Computed values

crystal & space group & method & softest optical mode frequency at q = 0 (negative if unstable) [cm⁻¹] \\
\hline
Cs₂SiF₆ & #225 & DFT (r2SCAN) & 67.61 \\